DFT results

Q: What does HSE06 on r²SCAN geometries give for a Zn atom (neighbours O at 1.93, 1.98, 2.00 and 2.01 Å; nearest metal In at 2.97 Å; 3.75 Å from the defect) at interstitial H (charge 0; as H on metal; nearest metals Zn at 1.7 Å, Ga at 2.5 Å, In at 2.8 Å, Ga at 2.9 Å and In at 2.9 Å) in In-Ga-Zn oxide (amorphous, 3:2:1 metal atomic ratio) (remark: a learned potential made the glass; this form is never the stable one in HSE06)?
A: The N_s↑ − N_s↓ in the atom's PAW sphere is -0.001 electrons, the p contribution to the atom's net spin in its projector augmented-wave (PAW) sphere is 0.000 electrons and the d-projected spin population within the atomic PAW sphere is 0.004 electrons.

Task: estimate the r²SCAN + defect scattering theory result for Ir on Si's site in CoSi2 [Fm-3m] (remark: not checked against measurements).
Answer: dρ_0/dc (c → 0) 26.6 μΩ cm per at.%

Task: estimate the ωB97M(2)//PBE0-D3(BJ) result for the gas-phase reaction MoO2(Me-amd)2 + H2 → MoO2H(Me-amd) + HMe-amd (Me-amd: N,N'-dimethylacetamidinato) (remark: not checked against measurements).
Answer: one-step barrier height in enthalpy at 298 K with respect to the free reactants 115.8 kJ mol⁻¹

Q: What does rev-vdW-DF2 give for the reaction HCOOH* → HCOO* + H* on Mo(110) precovered with 6.2 O per nm² (1.12 nm² cell) (remark: this method missed its lab check on clean surfaces' barriers; the layer rearranges into a higher form than its reference, and a lower one may exist; the barrier may be too high, as the path starts above the reactants' lowest state)?
A: The barrier height from the adsorbed reactant to the transition state is 0.54 eV.

Q: What does HSE06 on r²SCAN geometries give for an O vacancy holding one H (charge 0; as H on metal; the missing O was bonded to 4 In; nearest metals In at 2.1 Å, In at 2.2 Å, In at 2.6 Å, In at 2.7 Å and Ga at 3.6 Å) in underdense amorphous InGaZnO4 of density 5.53 g/cm³ (remark: not checked against measurements; a learned potential made the glass; this form is never the stable one in HSE06)?
A: The In, Ga and H hyperfine-induced ESR width (SD of the full spectrum about its centre) is 302.3 mT, the second-moment width √M_2 of the full In, Ga and H ESR hyperfine envelope omitting the nucleus with the largest share of M_2 is 66.7 mT and the fractional spin participation ratio in a supercell of approximately 170 atoms is 0.038.

Task: estimate the r2SCAN result for the H_i–C_O complex in quartz (SiO2) [P3221, No. 154] (μ_tot(q = +1) = 0 μB, μ_tot(q = 0) = 1 μB) (remark: this method missed its lab check).
Answer: E(+1/0) - E_VBM 0.76 eV and E_CBM - E(+1/0) 5.85 eV

Task: estimate the r²SCAN-D4/SMD//B3LYP-D4 result for the Si–Si bond-breaking reaction between OH⁻ and Si(GeH3)2(OH)-SiH3, a cluster model for SiGe, in water (associative pathway, 3 additional explicit waters, etchant concentration 1 mol/L) (remark: this method missed its lab check).
Answer: Gibbs energy of activation at 25 °C taken as the largest increase from the reactants or any preceding minimum 57.2 kJ mol⁻¹ and log10 of the per-bond transition state theory rate in s⁻¹ at 25 °C in 1 M etchant 2.8

Q: What does r²SCAN+rVV10 on rev-vdW-DF2 geometries give for an ordered monolayer of the thiol C18H38S (R-SH → RS* + ½ H2, R = octadecyl) on bare Au(111) (5.49 molecules per nm², 2 per cell) (remark: not checked against measurements; without the herringbone reconstruction)?
A: The Φ_bare is 5.28 eV.